Calculations on tetragonal B2Co5MnSc2 (P4/mbm) with r2SCAN yield an E_f of -0.4 eV per atom.